Task: estimate the LDA result for Mo2CSi in Imm2, no. 44.
Answer: computed electronic band gap 0.00 eV

Task: estimate the PBEsol result for K2CdSnCl6 in R-3, no. 148.
Answer: computed electronic band gap 2.18 eV

Task: estimate the PBEsol result for MoW3O12 in Pm, no. 6 (remark: doubtful: two programs disagree under PBEsol).
Answer: computed electronic band gap 1.13 eV

Q: What does HSE06 give for Fe2CuAl3 in P4/mmm, no. 123 (+1.5% strain applied along the [110] axis)?
A: The computed electronic band gap is 0.00 eV.

Q: What does HSE06 give for CuCdScS3 in Cm, no. 8?
A: The computed electronic band gap is 2.54 eV.

Task: estimate the TPSSh result for Ca2SnPtO6 in C2/m, no. 12.
Answer: computed electronic band gap 2.60 eV

Q: What does PBEsol+SOC give for LaPdMnGe2 in I-4m2, no. 119 (pressure: 20 GPa)?
A: The computed electronic band gap is 0.00 eV.

Task: estimate the HSE03+SOC result for Lu2C in P-3m1, no. 164.
Answer: computed electronic band gap 0.00 eV